Calculated properties

Task: estimate the dielectric-dependent r²SCAN hybrid on r²SCAN geometries result for nickel replacing silicon at the Shockley partial of 90° character in cubic Si [Fd3̄m] (Burgers vector 1/6⟨112⟩, line along ⟨110⟩, glide plane (111), core structure: glide set, with the single-period reconstruction, one defect per 15.4 Å of line) (remark: the same calculation in r2SCAN missed its lab check; the clean core has a lower form, which was corrected for).
Answer: segregation energy from the bulk (charge state -1) to the dislocation core (charge state 0), Fermi level at mid-gap, sign chosen so that positive means attraction 1.64 eV